{"formula": "oxygen vacancy in amorphous In–Ga–O (In:Ga = 2:1)", "case": "realization no. 6 of the 180-atom cell, electron chemical potential at the CBM, atomic reference ½O2", "xc": "HSE06 (relaxed in HSE06)", "remark": "a learned potential made the glass; not checked against measurements; corrected for the glass's own relaxation", "ΔEf(min) + ΔEm(long-range) for charge state +2 [eV]": 3.07}
{"formula": "V_O in amorphous In-Ga-Zn-O (In:Ga:Zn = 1:3:6 at. ratio)", "case": "mean over samples, Fermi level at the conduction band minimum, against ½O2", "xc": "DD-PBE0", "remark": "a learned potential made the glass; not checked against measurements", "ΔEf(min) + ΔEm(long-range) for charge state +2 [eV]": 5.14}
{"formula": "oxygen vacancy in amorphous In–Ga–O (In:Ga = 1:1)", "case": "realization no. 5 of the 180-atom cell, electron chemical potential at the CBM, atomic reference ½O2", "xc": "r2SCAN", "remark": "a learned potential made the glass; not checked against measurements", "ΔEf(min) + ΔEm(long-range) for charge state +2 [eV]": 2.80}
{"formula": "H interstitial defect in amorphous In2O3", "case": "realization no. 4 of the 180-atom cell, electron chemical potential at the CBM, atomic reference ½H2", "xc": "HSE06 (relaxed in HSE06)", "remark": "a learned potential made the glass; the activation energy is too high, to judge by measurements", "ΔEf(min) + ΔEm(long-range) for charge state +1 [eV]": -0.34}
{"formula": "an O vacancy in amorphous In-Zn oxide (In:Zn = 1:3)", "case": "153-atom sample no. 4, Fermi level at the conduction band minimum, against ½O2", "xc": "HISS", "remark": "a learned potential made the glass; not checked against measurements", "ΔEf(min) + ΔEm(long-range) for charge state +2 [eV]": 4.31}
{"formula": "oxygen vacancy in amorphous In–Zn–O (In:Zn = 2:1)", "case": "realization no. 5 of the 168-atom cell, electron chemical potential at the CBM, atomic reference ½O2", "xc": "r2SCAN", "remark": "a learned potential made the glass; not checked against measurements; corrected for the glass's own relaxation", "ΔEf(min) + ΔEm(long-range) for charge state +2 [eV]": 2.16}
{"formula": "H_i defect in amorphous In-Ga-Zn oxide, cation ratio In:Ga:Zn = 3:2:1", "case": "realization no. 8 of the 174-atom cell, electron chemical potential at the CBM, atomic reference ½H2", "xc": "HSE06", "remark": "a learned potential made the glass; the activation energy is too high, to judge by measurements", "ΔEf(min) + ΔEm(long-range) for charge state +1 [eV]": 0.14}
{"formula": "H_i defect in amorphous In-Ga-Zn oxide, cation ratio In:Ga:Zn = 1:2:1", "case": "mean over samples, Fermi level at the conduction band minimum, against ½H2", "xc": "r2SCAN", "remark": "a learned potential made the glass; the activation energy is too high, to judge by measurements", "ΔEf(min) + ΔEm(long-range) for charge state +1 [eV]": 0.32}